Simulation summary

Cs<sub>2</sub>SiCl<sub>2</sub>F<sub>4</sub> (I4/mmm) by PET-MAD-S 1.6 (machine-learned potential) -> volume 22.8 Å3/atom
AuIn (R-3m) by GGA-PBEsol (remark: doubtful) -> average electron speed at the Fermi level 12.92 10⁵ m/s
Fe<sub>6</sub>GaSb (P-6m2), NSP calculation by GGA-PBE -> unit-cell edge length a 5.208 angstrom, c 4.087 angstrom, density ρ 9.107 g/cm^3, mean nearest-neighbor separation 2.484 angstrom
Mn<sub>6</sub>FeNi<sub>7</sub> (P4/mmm), -1.5% (001) biaxial strain by PW91 -> net magnetic moment μ 2.16 μ_B/atom
Ru<sub>3</sub>NiSi<sub>4</sub> (R3) by GGA-PBEsol -> volume 12.4 Å3/atom
Pd (Fm-3m) by r2SCAN meta-GGA -> Fermi-level density of states 2.270 states/eV per atom, average electron speed at the Fermi level 2.784 10⁵ m/s
WMoTe4 (Pmma), -1% uniaxial strain along [001] by rVV10 -> strain energy per atom 0.917 meV per atom, uniaxial stress σ (positive in tension) -1.107 GPa
Zn<sub>4</sub>Bi<sub>2</sub>S (P4/mmm) by GGA-PBEsol -> volume 23.9 Å3/atom
Fe<sub>2</sub>PBr (R3m) by GGA-PBEsol -> volume 17.7 Å3/atom
V9Ge2Si (P-4m2) by GGA-PBE -> largest atomic spin magnetic moment 0.000 Bohr magnetons
CuCdS2 (P-4m2) by GGA-PBE -> unit-cell edge length a 3.954 angstrom, c 5.530 angstrom, density ρ 4.611 g/cm^3, mean nearest-neighbor separation 2.361 angstrom, minimum distance from Cu to its nearest neighbors 2.303 angstrom, maximum first-shell bond length around copper 2.303 angstrom
FePtNi6 (P4/mmm) by WC -> net magnetic moment μ 0.87 μ_B/atom
MnNiSe<sub>2</sub> (P-3m1) by r2SCAN meta-GGA (remark: doubtful) -> net magnetic moment μ 0.75 μ_B/atom
RuCo<sub>2</sub>TiSi<sub>4</sub> (R-3m), lattice parameters set to RuCo<sub>2</sub>NiSi<sub>4</sub> values by GGA-PBEsol -> N(E) within ~0.2 eV of E<sub>F</sub> 0.662 states/eV per atom
ScNbGe<sub>4</sub> (I422) by GGA-PBEsol -> formation enthalpy -0.24 eV/atom
CdO (Fm-3m), at 12 GPa by TPSS (remark: doubtful) -> N(E) within ~0.2 eV of E<sub>F</sub> 0.033 states/eV per atom